1. second intermediate in the aqueous oxidation of the Si-H bond of SiH2F-H by H2O2, 3 further explicit waters, etchant at 1 mol/L, multistep oxidation; at this point: adduct: ωB97M-V/SMD//B3LYP-D4 Wiberg bond order between the central Si and the leaving H 0.88, charge of the central Si in Knizia's intrinsic atomic orbital scheme 1.07 e, leaving H atom charge (IAO) -0.22 e, Wiberg bond order (WBO) of the new silicon–oxygen bond 0.39
2. Mo(110) with a terrace O coverage of 8.0 nm⁻², etch step *MoO + *O → MoO2(g) (the Mo is an adatom, and takes O from the terrace), 1.12 nm² surface cell: transition-state theory on RPBE//r2SCAN+rVV10 (remark: not checked against measurements; the products lie above the transition state) common logarithm of k in s⁻¹ from the starting state of the path, 25 °C 4.3, common logarithm of k in s⁻¹ from the starting state of the path, 250 °C 8.2, common logarithm of k in s⁻¹ from the starting state of the path, 600 °C 10.3
3. gaseous VCl, name: vanadium monochloride: ωB97M-V//ωB97X-D3(BJ) (remark: not checked against measurements) IP_ad 7.39 eV, vertical electron affinity 1.12 eV, electron affinity (adiabatic) 1.17 eV, E(neutral) − E(anion) at the anion's equilibrium geometry 1.22 eV
4. H_i in a-Ga-Zn-O (Ga:Zn = 1:5), model 2 (150 atoms/cell), Fermi level at E$_{C}$, reservoir ½H$_{2}$: HSE06 (remark: a learned potential made the glass; not checked against measurements) lowest defect formation energy over all sites, charge state +1 -0.89 eV, formation energy of the charge -1 defect at its most stable site, with only hydrides counted in the -1 state -0.19 eV, most-stable-site formation energy (charge -1, OH plus two adjacent trapped electrons) -0.06 eV
5. Ti_Ni defect 1.6 Å beneath the Ni/Si-terminated (010) surface of NiSi, unit cell with b < a < c: r2SCAN+rVV10 on rescaled rev-vdW-DF2 geometries (remark: the same calculation in rev-vdW-DF2 missed its lab check on pure metals; a host atom moved far off its site) substitution energy of Ti for Ni relative to solid Ti and ferromagnetic bulk Ni 0.47 eV, seg. energy (ref. like site at depth 5.0 Å, negative favors this site) -1.04 eV
6. Ni$_{3}$Hf (P6$_{3}$/mmc, no. 194), crystal structure from r2SCAN: r2SCAN + Boltzmann transport with a constant mean free path (remark: not checked against measurements) relative resistivity change in a transverse magnetic field (orbital effect, averaged over three axes, B times mean free path of 100 T nm) 1.4 %, relative resistivity change in a transverse magnetic field (orbital effect, averaged over three axes, B times mean free path of 1000 T nm) 54 %, three-axis-averaged longitudinal orbital magnetoresistance at Bλ = 100 T·nm 0.38 %, three-axis-averaged longitudinal orbital magnetoresistance at Bλ = 1000 T·nm 8.4 %
7. dissociation of adsorbed Ta(NH)Br to adsorbed TaBr and NH on N-terminated ε-TaN(10$\bar{1}$1): rev-vdW-DF2 (remark: this method puts whole depositions too far uphill) ΔE of reaction with adsorbates at infinite separation 0.29 eV
8. P42/nmc HfO$_{2}$ containing 3.12 cation% La, 3.12 cation% Gd and compensating vacancies on 1.56% of O sites, fully relaxed, single Hf$_{30}$LaGdO$_{63}$ SQS: r2SCAN+rVV10 (remark: the tetragonal cell is distorted, and is tetragonal only on average) effective coordination number of lanthanum 7.9, mean La bond length 2.484 Å, effective coordination number of hafnium 6.6, mean Hf bond length 2.132 Å, effective coordination number of gadolinium 7.9, mean Gd bond length 2.340 Å
9. reaction HfCl$_{2}$(NH$_{2}$)(g) + e⁻ → HfCl(NH$_{2}$)⁺(g) + Cl⁻(g) + e⁻: r2SCAN-D4//ωB97X-D3(BJ) (remark: not checked against measurements) thermodynamic threshold energy at 0 K 8.62 eV
10. interstitial F in amorphous InGaZnO4 (cooled at 270 K/ps), mean over 3 sites with 1 In + 1 Ga around the defect's anion, Fermi level at the conduction band minimum, against ½F2: HSE06 (remark: a learned potential made the glass; not checked against measurements) formation energy in charge state -1 -3.10 eV
11. bixbyite In2O3 (Ia-3), interstitial F next to interstitial H, charge 0, C1 symmetry, local vibrational mode: the 2nd highest of 6, a bend or wag of H across its bond to O: HSE06 at r2SCAN's lattice harmonic vibrational frequency 992 cm-1
12. amorphous HfO2 with 6.7 OH per nm², reaction O-H* + HfCl4 → O-HfCl3* + HCl at a full inhibitor layer of 3-hexyne (bound by hexyne + H* → C6H11*; 2.5 per nm²), less one molecule per cell,, 1.19 nm² cell, gas at 10 Pa: transition-state theory on r2SCAN+rVV10 (remark: not checked against measurements; one patch of a glass that a learned potential made; with estimated vibrations) Arrhenius activation energy for reaction from the adsorbed state (250 °C) 0.52 eV, log10 of the attempt frequency for reaction from the adsorbed state in s⁻¹ at 250 °C 13.1, base-10 logarithm of the unimolecular rate constant from the adsorbed state in s⁻¹ at 250 °C 8.1, log10 k$_{r}$ (reverse reaction, k$_{r}$ in s⁻¹) at 250 °C 7.4, Arrhenius desorption energy E$_{des}$ of the gaseous product, T = 250 °C 0.42 eV, log10(A$_{des}$ / s⁻¹) for the gaseous product at 250 °C 14.2
13. aqueous cleavage of the Hf-O bond of Hf(OH)3-OAl(OH)2(H2O) (a cluster model of doped or mixed HfO2) by H2O2 (keeping its O-O bond), pathway with the entering group first bound to the metal, at 1 M etchant with 3 more explicit waters: PBE0-D3(BJ)/SMD//B3LYP-D4 (remark: this method missed its lab check; the change with temperature is unreliable; the metal has fewer neighbors than in many solids, so may react far more easily than its film; the metal may hold too few waters; ωB97M-V's barriers on metals are below measured ones; forms with a further bridge, which can be much lower, were left out) log10(k$_{Eyring}$/s⁻¹) per bond at 80 °C with 1 mol/L etchant 6.4
14. gas-phase reaction [LaPh3]2 → 2 LaPh3: a collision-limit estimate on PBE0-D3(BJ) (remark: not checked against measurements) upper-bound log10 k(p→∞) at 200 °C, with k in s⁻¹ -5.4, upper-bound log10 k(p→∞) at 300 °C, with k in s⁻¹ -0.6, upper-bound log10 k(p→∞) at 400 °C, with k in s⁻¹ 2.9
15. hexagonal gallium nitride, Cu$_{Ga}$ center, charge state -1, 1 unpaired electron, free-carrier scattering neglected, defect concentration 1×10²⁰ cm⁻³, directionally averaged: PBEsol (partly with r2SCAN force constants) + T-matrix and Boltzmann transport (remark: the same calculation in r2SCAN missed its lab check on dopants that give free carriers; the defect's scattering is probably a little low; leaves out scattering by the defect's spin or reorientation; sensitive to a small gap between the defect's levels) lattice contribution to thermal conductivity at 300 K including boundary scattering with L$_{b}$ = 20 nm 15.6 W/(m K), lattice contribution to thermal conductivity at 300 K including boundary scattering with L$_{b}$ = 100 nm 31.7 W/(m K), lattice contribution to thermal conductivity at 300 K including boundary scattering with L$_{b}$ = 1000 nm 47.0 W/(m K)
16. diamond cubic Si (Fd-3m), interstitial Ru, charge 0, spin 1, about Td symmetry, nucleus: Si with 4 Si at 2.35 to 2.36 Å, 5.93 Å from the atom with the most spin, mean of 12 alike: DD-PBE0 on HSE06 geometries Voronoi atomic spin population ρ 0.006 electrons
17. fluorinated rutile GeO2(110), with 5.6 terminal F and 5.6 bridging F per nm², band of the skeletal bend at Ge bonded to two F and four O (mixed with the symmetric Ge-F stretch of F bonded to two Ge; 3 modes per cell), cell area 1.1 nm²: PBEsol (remark: not checked against measurements; rough, from few k-points) per-cell infrared absorption intensity summed over x and y in the surface plane 0.0 km/mol
18. α-cristobalite SiO$_{2}$ (101) with silanol number α$_{OH}$ = 4.9 nm⁻² (single silanols), Ru atom (in a molecule with no bond to the surface; bonded to 10 C) of intact adsorbed RuCp2, adsorbed at a surface density of 0.61 × 10¹⁴ per cm²: r2SCAN on r2SCAN+rVV10 geometries ground-state Bader charge of Ru 0.56 e, final-state partial charge on Ru from Bader analysis, including the charge of the core hole 0.35 e, screening electrons gained by the adsorbate with the core hole (Bader count, which overstates charge transfer) 0.06
19. gas-phase dissociation AsH2(NEtMe)⁻ → AsH(NEtMe) + H⁻: ωB97M-V//ωB97X-D3(BJ) (remark: not checked against measurements; the ion is at best metastable) fragmentation energy at 0 K 1.36 eV
20. the gas-phase dissociative ionization e⁻ + TaH2F → TaH2 + F⁺ + 2 e⁻: r2SCAN-D4//ωB97X-D3(BJ) (remark: not checked against measurements; a ground state's spin is unsure) thermodynamic threshold energy at 0 K 24.41 eV
21. gaseous TiCl3(OSiMe3)⁺, doublet, cation of: trichloro(trimethylsiloxo)titanium: ωB97X-D3(BJ) maximum Cl-Ti-O angle 111 degrees
22. gas-phase reaction Ru(C2H5)Cp(CO) + Si(NH2)4 → RuH(NHSi(NH2)3)(C2H5)Cp(CO), second reactant: a molecular model of an amino group; surface modeled: silicon nitride: transition-state theory with Eckart tunneling on ωB97M-V//ωB97X-D3(BJ) (remark: not checked against measurements) log₁₀ of the second-order rate constant (cm³ molecule⁻¹ s⁻¹) in the infinite-pressure limit at 100 °C -27.9, log₁₀ of the second-order rate constant (cm³ molecule⁻¹ s⁻¹) in the infinite-pressure limit at 200 °C -25.3, log₁₀ of the second-order rate constant (cm³ molecule⁻¹ s⁻¹) in the infinite-pressure limit at 300 °C -23.5, log₁₀ of the second-order rate constant (cm³ molecule⁻¹ s⁻¹) in the infinite-pressure limit at 400 °C -22.3
23. gas-phase dissociation GeMeCl2 → GeCl2 + CH3: PBE0-D3(BJ)//ωB97X-D3(BJ) (remark: not checked against measurements) D_0 1.31 eV
24. the reaction BN* → B* + N* on Si-terminated MnP-type RhSi(011) (axes b < a < c): harmonic transition-state theory on optB88-vdW//rev-vdW-DF2 (remark: the same calculation in rev-vdW-DF2 missed its lab check on barriers) log10 of the forward rate coefficient in s⁻¹ at 200 °C -17.3, log10 of the forward rate coefficient in s⁻¹ at 300 °C -12.0, log10 of the forward rate coefficient in s⁻¹ at 400 °C -8.3, log₁₀(k_−1/s⁻¹), reverse step, per site with θ = 1 for each reacting adsorbate, T = 300 °C 6.7